1. AsIn3PSb (space group Cm, no. 8), under biaxial strain of +2.4% in the (100) plane, other dimensions fixed: GGA-PBEsol E_strain 11.41 meV/atom, average in-plane stress (tensile positive) 2.787 GPa
2. CCr2NNb2 (space group P4mm, no. 99), -3% uniaxial strain parallel to [100]: PET-OMat-S (machine-learned potential) E_strain 10.16 meV/atom, σ_uniaxial (tensile > 0) -9.830 GPa
3. AsGaInSb (space group R3m, no. 160), +4.5% uniaxial strain parallel to [0001]: vdW-DF-cx E_strain 15.76 meV/atom, σ_uniaxial (tensile > 0) 3.773 GPa
4. indium aluminum oxide (InAlO3) (space group P63/mmc, no. 194), (0001) in-plane biaxial strain of +2%: MACE-MPA-0 (machine-learned potential) E_strain 8.091 meV/atom, average in-plane stress (tensile positive) 5.540 GPa
5. GeO4Si (space group Cmmm, no. 65), +1.5% [010]/[100] shear strain: SevenNet-0 (machine-learned potential) E_strain 0.485 meV/atom, tangential stress 1.172 GPa
6. PbSrNb2O6 (space group P4/mmm), -2.4% biaxial strain in the (001) plane: r²SCAN (remark: doubtful) E_strain 20.25 meV/atom
7. rutile vanadium(IV) oxide (space group P42/mnm, no. 136), under biaxial strain of +2.4% in the (001) plane, other dimensions fixed: MACE-MPA-0 (machine-learned potential) E_strain 13.03 meV/atom, average in-plane stress (tensile positive) 6.392 GPa
8. hafnium tantalum carbide (HfTaC2) (space group R-3m, no. 166), (0001) in-plane biaxial strain of -1%: MACE-MPA-0 (machine-learned potential) E_strain 5.035 meV/atom, average in-plane stress (tensile positive) -6.940 GPa
9. IrCu3Al8 (space group C222), -1.5% biaxial strain in the (010) plane: PET-OMAD-S (machine-learned potential) E_strain 3.406 meV/atom, average in-plane stress (tensile positive) -2.594 GPa
10. bismuth ruthenium oxide (BiRuO3) (space group R3c, no. 161), (0001) in-plane biaxial strain of +2%: MACE-MPA-0 (machine-learned potential) E_strain 6.777 meV/atom, average in-plane stress (tensile positive) 4.260 GPa
11. Zn2SSe (space group P-4m2), -1.5% uniaxial strain along [100]: Stillinger-Weber (force field) E_strain 1.223 meV/atom, σ_uniaxial (tensile > 0) -1.274 GPa
12. InGaAl2O6 (space group Cm), -2% uniaxial strain along [100]: GGA-PBE E_strain 0.811 meV/atom, σ_uniaxial (tensile > 0) -0.881 GPa
13. C8PbSi7 (space group P3m1, no. 156), ε = -3% along [0001], all other strain components zero: MACE-MPA-0 (machine-learned potential) E_strain 14.97 meV/atom, σ_uniaxial (tensile > 0) -14.14 GPa
14. AlAs2Ga3In4P6 (space group Pm, no. 6), (001) in-plane biaxial strain of -2.4%: SevenNet-l3i5 (machine-learned potential) E_strain 10.91 meV/atom, average in-plane stress (tensile positive) -3.043 GPa
15. GeSb4SnTe8 (space group C2/m, no. 12), (100) in-plane biaxial strain of +2%: rev-vdW-DF2 E_strain 5.152 meV/atom, average in-plane stress (tensile positive) 1.280 GPa
16. RbCaInP2 (space group P-4m2), +1.2% biaxial strain in the (001) plane: PBEsol+D3(BJ) E_strain 1.780 meV/atom, average in-plane stress (tensile positive) 0.819 GPa